formula, case, method, remark, reacting Si-O distance at the transition state (shorter of two) [Å], "TS Si···O distance, longer reacting contact [Å]", interatomic distance between the reacting molybdenum and oxygen atoms at the transition state [Å]
amorphous SiO₂ with 4.1 OH per 100 Å² of surface, "reaction O-[C4H12NSi]* + MoOCl4 → O-MoCl4(O[C4H12NSi])* at a full inhibitor layer of bis(dimethylamino)dimethylsilane (bound by SiMe2(NMe2)2 + H* → SiC4H12N* + C2H7N; 2.1 per nm²), less one molecule per cell,, simulation cell cross-section 1.45 nm²", r2SCAN+rVV10, one patch of a glass that a learned potential made; the reference layer relaxed to a lower form; the slab has a lower form, 1.85, 2.03, 2.37